When Pb<sub>2</sub>Fe<sub>2</sub>OS<sub>2</sub>F<sub>2</sub> (I4/mmm) is calculated with DFT-LDA (remark: doubtful: it includes the strain energy of another functional's geometry), the heat of formation is -1.3 eV atom⁻¹.
We ran PET-OMAD-S (machine-learned potential) on Hf<sub>4</sub>S<sub>2</sub>Se<sub>5</sub>Te (P3m1) (remark: doubtful: it includes the strain energy of another functional's geometry) and found that its heat of formation is -1.3 eV atom⁻¹.
When AcAg<sub>2</sub>BSe<sub>2</sub>S<sub>2</sub> (C2) is calculated with AM05 (remark: doubtful: it includes the strain energy of another functional's geometry), the heat of formation is -0.8 eV atom⁻¹.
When BaBSe<sub>3</sub> (P1) is calculated with mBEEF (remark: doubtful: it includes the strain energy of another functional's geometry), the heat of formation is -1.0 eV atom⁻¹.